Calculated properties

Calculations on La6TaO12 (R-3) with r²SCAN yield an average atomic basin volume of lanthanum from Bader analysis of 18.7 Å^3, an average atomic basin volume of tantalum from Bader analysis of 9.4 Å^3 and an average atomic basin volume of oxygen from Bader analysis of 15.3 Å^3. With HSE06, we obtain for C22H32S4 (P-1) a calculated bandgap energy of 2.6 eV. Calculations on Ba2Ce(CO3)3F (P21/m) with r2SCAN+U shifted to the HSE06 gap yield a static refractive index n(0) of 1.65, an optical dielectric constant of 2.73, an index of refraction at 589 nm of 1.66, a long-wavelength Δn of 0.132, a birefringence at 589 nm of 0.136 and an Abbe number (ν_d) of 80. Measurements on Ba2Ce(CO3)3F (zhonghuacerite) find a refractive index of 1.565 (at 589 nm, along c). With r2SCAN shifted to the HSE06 gap, we obtain for CaZn(AsO4)(OH) (P212121) a refractive index at 589 nm for light polarized along a of 1.78, an index of refraction along b at a wavelength of 589 nm of 1.77 and a refractive index n in the crystallographic c direction at λ = 589 nm of 1.79. Measurements on CaZn(AsO4)(OH) (P212121) find a refractive index of 1.759 (austinite, at 589 nm, least principal value) and a refractive index of 1.763 (austinite, at 589 nm, middle principal value).